Simulation summary

[r2SCAN+rVV10] shorted metal-ferroelectric-metal structure of Pca2_1 Hf0.5Zr0.5O2(001) with W(110) as top and bottom electrodes, 8 cation planes thick, ordered alloy, bcc W strained to fit the film, abrupt single-domain model, polarization counted from cubic fluorite, with Hf in place of all the outermost cations at its top interface, polarized away from the top interface, at the interface that the polarization points toward (remark: not checked against measurements): distance from the film's outermost cations to the electrode's first plane = 2.55 Å, buckling of the electrode's first plane = 0.34 Å, Bader charge of the nearer half of the electrode = -0.09 e/nm², mean Bader charge of the film's outermost O = -1.26 e, greatest height of the film's O beyond its outermost cations = 0.90 Å
[PBEsol (partly with r2SCAN force constants) + T-matrix and Boltzmann transport] wurtzite AlN in P63mc, Ta on Al's site, charge +1, 1 unpaired electron, no free-carrier scattering, averaged over directions (remark: the same calculation in r2SCAN missed its lab check on dopants that give free carriers; the defect's scattering is probably a little low; leaves out scattering by the defect's spin or reorientation; from a small supercell, whose images affect the defect strongly; the force constants are rough; sensitive to a small gap between the defect's levels): threshold defect concentration (lowering the lattice thermal conductivity at 300 K by 10%) = 1.3e+18 cm⁻³, threshold defect concentration (lowering the lattice thermal conductivity at 300 K by 50%) = 3.2e+19 cm⁻³
[r2SCAN+rVV10] short-circuited TiN(111)/Pca2_1-ZrO2(001)/TiN(111) heterostructure with each electrode terminated by its Ti plane, 8 cation planes thick, rock-salt TiN strained to fit the film, abrupt single-domain model, polarization counted from cubic fluorite, with 1/2 N added for each outermost cation at its top interface (remark: not checked against measurements; a band edge is near the Fermi level in r2SCAN+rVV10, so carriers may spill into the film; electrons in the film probably pin an interface's barrier): difference between the polarities in the two interfaces' mean electron barrier (polarized up minus down) = 0.13 eV
[r²SCAN] N substituting for O near the interface of Al2O3 on GaN(0001), 0.8 Å into the amorphous Al2O3 from interface 1, the Ga face, (0001), of GaN against Al2O3, at a site bonded to 2 Al + 1 Ga, Fermi level at the VBM of GaN, against N2 molecules and O2 molecules (remark: one site in one model; not checked against measurements): formation energy (charge +1) = 4.70 eV, formation energy (charge 0) = 4.93 eV, formation energy (charge -1) = 5.71 eV